Calculated properties

When Ag substituting for Mg in CaMg2Ir in Cmcm (1 in 16) is calculated with optB88-vdW, the density of states N(E) averaged over approximately E_F ± 0.4 eV is 0.420 states/eV per atom.

We ran SevenNet-l3i5 (machine-learned potential) on GaAl7Zn4Cu8 in Fmm2, No. 42 and found that its v_t (polycrystal) is 2.199 km s⁻¹ and its elastic Debye temperature θ_D is 300.7 K.

When a neutral Ga vacancy defect (Vac_Ga) (next to 1 N) in AlGa2N2P in P3m1, No. 156 (24-atom supercell) is calculated with DFT-HSE06, the density of states N(E) averaged over approximately E_F ± 0.4 eV is 0.103 states/eV per atom.

When Fe2CaSi2 in I4/mmm, No. 139 is calculated with rMS-RPBEl, the density of states N(E) averaged over approximately E_F ± 0.2 eV is 0.491 states/eV per atom, the electron spin polarization in an energy window around E_F is -2.06 % and the largest single-site spin moment (m_max) is 1.856 μB.

When BaIrPdO6 in P312 is calculated with DFT-PBEsol, the wavenumber of the lowest-lying optical phonon at the Brillouin zone centre (negative if imaginary) is 88.24 1/cm.

When an Ag substitutional on Ti (Ag_Ti) in InTi3N in R-3m, No. 166 (1-in-21 replacement) is calculated with DFT (LDA), the calculated E_LUMO − E_HOMO is 0.000 eV.

When SiGeBi2Te6 in P31m, No. 157 is calculated with BEEF-vdW, the B_0 is 11 GPa.

We ran vdW-DF2 on a neutral O interstitial in La3Pd4 in R-3 (28-atom cell, Pd-rich) (remark: doubtful: it includes the strain energy of another functional's geometry) and found that its formation energy E_f is -3.75 eV.

We ran DFT-r2SCAN on Ni2CoTe2 (010) in Ibam, No. 72 (thickness t = 20.7 Å) and found that its calculated bandgap energy is 0.00 eV.

When a neutral C vacancy defect (Vac_C) (site 2 of 2) in ZrHf6C3N4 in C2/m, No. 12 (42 atoms per supercell, pure elements as reference) is calculated with vdW-DF2 (remark: doubtful: it includes the strain energy of another functional's geometry), the formation energy E_f is 1.75 eV.

We ran BEEF-vdW on a neutral Pt vacancy defect (Vac_Pt) (site 3 of 3) in Ag3Pt5 in Cmmm, No. 65 (32-atom supercell) and found that its density of states N(E) averaged over approximately E_F ± 0.4 eV is 0.818 states/eV per atom.

We ran DFT-HSE06 on Co3FeY2 (10-10) in P63/mmc, No. 194 (thickness t = 8.8 Å) (remark: doubtful: the cells may be in different spin or electronic states, so their differences needn't come from the stated change) and found that its net spin moment is 1.10 μB/atom.

When the (101) surface of Sc5Ru4In in P4/mmm (9.4 Å film) is calculated with DFT-r2SCAN, the mean nearest-neighbour distance is 2.659 Å, the vertical distance between the film's topmost and bottommost nuclei is 8.622 Å and the shortest interatomic contact is 2.522 Å.

We ran DFT (LDA) on IrCoLaGe2 (100) in I-4m2, No. 119 (thickness t = 8.2 Å) (remark: doubtful: it includes the strain energy of another functional's geometry) and found that its surface energy is 1.62 J/m2.

When AlGa2ScN4 in P-4m2, No. 115 is calculated with AM05, the calculated max. energy gap near E_F is 2.283 eV and the calculated E_LUMO − E_HOMO is 2.283 eV.

When KRb3C4O4 in Amm2, No. 38 is calculated with SevenNet-0 (machine-learned potential), the atomic volume is 22.3 Å³/atom.

We ran DFT-r2SCAN on In3PtBa (100) in P4/nmm, No. 129 (thickness t = 4.8 Å) (remark: doubtful) and found that its density of states N(E) averaged over approximately E_F ± 0.2 eV is 0.521 states/eV per atom.

We ran DFT-r2SCAN on CoCuAl2 in Cmme and found that its lattice parameter a is 4.968 Å, its b-axis lattice constant is 7.831 Å, its lattice constant c is 4.986 Å, its mass density is 6.042 g/cm3, its mean nearest-neighbour distance is 2.478 Å and its mean nearest-neighbour (NN) distance of cobalt for a coordination number of 14 is 2.676 Å.

We ran DFT-r2SCAN on an Y substitutional on Sc (Y_Sc) in Sc2MgSi2 in P4/mbm, No. 127 (1-in-12 replacement) and found that its lattice parameter a is 6.915 Å, its lattice constant c is 3.954 Å, its average bond length at the dopant site (6 nearest neighbors) is 2.910 Å and its relative change in volume per atom is 1.447 %.

We ran r2SCAN+D3(BJ)-ATM on a Cl substitutional on Se (Cl_Se) in a sheet of Mo2SSeTe2 (1-in-6 replacement) (remark: doubtful) and found that its vacuum work function is 4.03 eV.

When Sn6CuCo in R-3, No. 148 is calculated with DFT-HSE06, the calculated bandgap energy is 0.00 eV.

When a (10-10)-cut slab of CoTiGe (ca. 10 Å thick, in the ordered crystal's own setting, outermost Co sites occupied by Ni) is calculated with DFT-HSE06, the density of states N(E) averaged over approximately E_F ± 0.2 eV is 0.619 states/eV per atom.

We ran DFT-r2SCAN on platinum monosulfide in Fm-3m, No. 225 and found that its VRH Poisson's ratio is 0.390, its longitudinal acoustic velocity (polycrystalline average) is 4.298 km s⁻¹, its v_t (polycrystal) is 1.827 km s⁻¹ and its elastic Debye temperature θ_D is 245.0 K.

We ran vdW-DF-cx on AlCuPt in F-43m, No. 216 (remark: doubtful: it includes the strain energy of another functional's geometry) and found that its formation energy per atom is -0.38 eV/atom.